At the r2SCAN level, Rb2Al2O(OH)6 (Aea2) shows a m*_h,∥c of 6.0 m₀, an effective hole mass parallel to b of 9.2 m₀ and a hole effective mass along the a axis of 20 m₀.
At the r2SCAN+U level, Mn₆TiO₁₂ (P1̄, triclinic) shows a m*_h (13° off [111]) of 1.9 m₀, an effective hole mass along a direction 14 degrees from the crystallographic b axis of 5.2 m₀ and a m*_h (4° off [101̄]) of 9.6 m₀.
At the r2SCAN level, KYP₄O₁₂ (P2₁, monoclinic) shows an effective hole mass parallel to b of 2.8 m₀, a m*_h (19° off [101̄]) of 6.7 m₀ and a m_h* (23° from a*) of 26 m₀.
According to r2SCAN, Cs₃GeF₇ (P4/mbm, tetragonal) has a basal-plane hole effective mass of 2.1 m₀.
According to r2SCAN, Lu₃AgO₆ (P1̄, triclinic) has an effective hole mass along a direction 3 degrees from the crystallographic b axis of 0.66 m₀ and a m* of holes at 4° from the a-axis of 6.2 m₀.
According to r2SCAN, Cs₃PbHg₂F₉ (P3̄m1, trigonal) has a basal-plane hole effective mass of 0.80 m₀ and a m*_h,∥c of 0.84 m₀.
At the r2SCAN+rVV10 level, C₃₃H₂₄N₄ (P1, triclinic) shows a hole effective mass along the a axis of 1.4 m₀.
According to r2SCAN, LiBH₄ phase III has a m*_h,∥c of 1.4 m₀, an effective hole mass parallel to b of 2.0 m₀ and a hole effective mass along the a axis of 3.7 m₀.
At the r2SCAN level, NaSrPaO4 (Imma) shows a m*_h,∥c of 3.4 m₀, an effective hole mass parallel to b of 7.1 m₀ and a hole effective mass along the a axis of 12 m₀.
At the r2SCAN level, BiInAl2S6 (C2/c) shows a m_h* (13° from a*) of 0.77 m₀, an effective hole mass parallel to b of 1.7 m₀ and a hole effective mass m_h* at 13° from [001] of 1.9 m₀.
At the r2SCAN+rVV10 level, Li₂PbThBr₈ (P1̄, triclinic) shows a m*_h,∥c of 1.1 m₀, a m* of holes at 13° from the a-axis of 2.3 m₀ and a hole effective mass m_h* at 13° from the b* axis of 7.2 m₀.
According to r2SCAN+rVV10, Rb3SBr (Pnma) has an effective hole mass parallel to b of 3.3 m₀ and a hole effective mass along the a axis of 19 m₀.